Computed values

crystal, case, functional, surface energy [J/m²]
alumotantite (aluminium tantalate), "(010) face, 11.3 Å film", DFT-PBEsol, 1.33